First-principles data

| Crystal | Space group | Theory | Volume per atom [Å³/atom] |
|---|---|---|---|
| Na₉Ni₇Al₁₂O₃₆ | C2/m | r²SCAN | 10.3 |
| Cu₂VO₃ | P-62c | r²SCAN+U | 11.2 |
| MnAlZrO₅ | P2₁/c | r²SCAN+U | 10.2 |
| LaBi₅O₉ | Cm | r²SCAN+rVV10 | 16.5 |
| Cu₂ZrO₅ | P2₁/m | r²SCAN | 11.8 |
| Sc₇Si₃ | Pnma | r²SCAN | 21.3 |
| Hf₉Zr₅Ge₂O₃₂ | P-42m | HSE | 10.9 |
| Sc₃InSe₆ | P-6m2 | r²SCAN+rVV10 | 26.2 |